Computed values

(111) face of bare nickel, ordered monolayer of the thiol C10H5F17S (R-SH → RS* + ½ H2, R = 1H,1H,2H,2H-perfluorodecyl), 3.21 molecules per nm², 1 per cell; optB88-vdW on rev-vdW-DF2 geometries (remark: not checked against measurements; uncertain by about 0.2 μB); m_spin(coated FM slab) − m_spin(uncoated FM slab) -0.6 μB per molecule